1. tetragonal Ga5Cu3La2 in P-4m2: DFT-r2SCAN L* 78, a* (CIELAB colour) 1, CIELAB yellow-blue coordinate b* 2, CIELAB chroma C* 3
2. orthorhombic Rh2CrTi3 in Cmmm: DFT-r2SCAN L* 83, a* (CIELAB colour) -1, CIELAB yellow-blue coordinate b* 9, CIELAB chroma C* 9
3. monoclinic ZrScLa2As4 in P2/m: DFT-r2SCAN L* 70, a* (CIELAB colour) -2, CIELAB yellow-blue coordinate b* 3, CIELAB chroma C* 3
4. tetragonal MgCa8 in I4/mmm: DFT-r2SCAN L* 91, a* (CIELAB colour) -2, CIELAB yellow-blue coordinate b* 7, CIELAB chroma C* 7
5. orthorhombic AlAg3La2 in Fmmm: DFT-r2SCAN L* 82, a* (CIELAB colour) 0.00, CIELAB yellow-blue coordinate b* 12, CIELAB chroma C* 12
6. trigonal Pd2ZrSrSb2 in P-3m1: DFT-r2SCAN L* 71, a* (CIELAB colour) 4, CIELAB yellow-blue coordinate b* 3, CIELAB chroma C* 5
7. omega-iron: DFT-r2SCAN L* 80, a* (CIELAB colour) 0.00, CIELAB yellow-blue coordinate b* -1, CIELAB chroma C* 1
8. tetragonal Bi3Pd4MgSr2 in P-4m2: r2SCAN+rVV10 L* 77, a* (CIELAB colour) -2, CIELAB yellow-blue coordinate b* 20, CIELAB chroma C* 21
9. orthorhombic SnAgCa3 in Cmcm: DFT-r2SCAN L* 79, a* (CIELAB colour) 4, CIELAB yellow-blue coordinate b* 11, CIELAB chroma C* 12
10. tetragonal Zn8Rh4Mg in I4/mmm: DFT-r2SCAN L* 75, a* (CIELAB colour) 2, CIELAB yellow-blue coordinate b* 7, CIELAB chroma C* 8
11. CoNi2CuN in P4/mmm: DFT-r2SCAN L* 71, a* (CIELAB colour) 2, CIELAB yellow-blue coordinate b* 11, CIELAB chroma C* 12
12. trigonal ordered HgSe0.5S0.5 in P3m1: r2SCAN+rVV10 L* 59, a* (CIELAB colour) 1, CIELAB yellow-blue coordinate b* -2, CIELAB chroma C* 2
13. rhombohedral ZnIr4Zr2Sc in R-3m: DFT-r2SCAN L* 72, a* (CIELAB colour) 3, CIELAB yellow-blue coordinate b* 2, CIELAB chroma C* 3
14. monoclinic Zn2Zr6Mg in C2/m: DFT-r2SCAN L* 80, a* (CIELAB colour) 1, CIELAB yellow-blue coordinate b* 1, CIELAB chroma C* 1
15. La5RuPb3 in P63/mcm: DFT-r2SCAN L* 76, a* (CIELAB colour) 1, CIELAB yellow-blue coordinate b* 0.00, CIELAB chroma C* 1
16. monoclinic Zn2Cu5Ni5 in C2/m: DFT-r2SCAN L* 81, a* (CIELAB colour) 2, CIELAB yellow-blue coordinate b* 2, CIELAB chroma C* 3